r2SCAN gives monoclinic Sc2Zr [#12] a cell volume per atom of 24.3 Å3/atom.
r2SCAN+rVV10 gives the (210) surface of orthorhombic GeI3 [#62] a surface energy of 0.11 J/m^2.
r2SCAN gives strontianite (SrCO3) a formation energy from the elements of -2.46 eV atom⁻¹. In the lab, it shows a formation enthalpy of -1218.4 kJ/mol, or -2.5255 eV/atom (298 K).
r2SCAN+U gives rhombohedral Zn2Fe3CrO8 [#166] a cell volume per atom of 10.7 Å3/atom.
r2SCAN+rVV10 gives trigonal K2NaCl3 [#164] a cell volume per atom of 27.1 Å3/atom.
HSE06 gives trigonal Tl2BaTe2 [#164] a calculated E_gap of 1.91 eV.
r2SCAN+rVV10 predicts that the (001) surface of stannite Cu2HgSiTe4 [#121] has a VBM depth below vacuum of 4.77 eV.
AFQMC on cohesion (against r2SCAN+rVV10) gives LiBiCl4 [Cmmm] an AFQMC correction to the cohesive energy of -0.02 eV atom⁻¹.
r2SCAN gives orthorhombic Mn2FeAl [#44] a magnetization M of 0.00 μB per atom.
r2SCAN predicts that monoclinic KBiW2O8 [#15] has a formation energy from the elements of -2.19 eV atom⁻¹.
r2SCAN predicts that the (10-11) surface of trigonal Mg3P2 [#164] has a VBM depth below vacuum of 3.97 eV.
HSE06 predicts that AlGeTe3 [R-3] has a calculated E_gap of 1.70 eV.
the RPA on formation and cohesion (on r2SCAN's orbitals) gives scheelite-type BaWO4 [I41/a] a RPA formation energy of -2.81 eV atom⁻¹ and a RPA atomization energy per atom of 6.15 eV atom⁻¹. Experimentally, it has a formation enthalpy of -407.7 kcal/mol (298 K).
derived from AFQMC on cohesion (with the RPA's size correction) predicts that cubic KAlO2 [#227] has a correlation energy contribution to cohesion of 1.61 eV atom⁻¹.
r2SCAN predicts that the (150) surface of orthorhombic FeSiB [#63] has a surface energy of 0.86 J/m^2.
r2SCAN predicts that orthorhombic Ba2Rh3Sn5 [#72] has a B_0 of 68 GPa.